DFT results

Task: estimate the DD-RSH-CAM result for monoclinic Mg8SbP3N12 in No. 8 (atoms: as cut).
Answer: calculated band gap energy Eg from DD-RSH-CAM 4.83 eV